Calculated properties

## cubic spinel germanium(IV) nitride
RPBE results
remark: doubtful: it includes the strain energy of another functional's geometry
total-energy difference E − E_I-43d: 23.97 meV atom⁻¹